First-principles data

Q: What does r2SCAN+rVV10 give for BaHgO2 [P6_3/mcm, #193]?
A: The formation energy per atom is -1.72 eV/atom.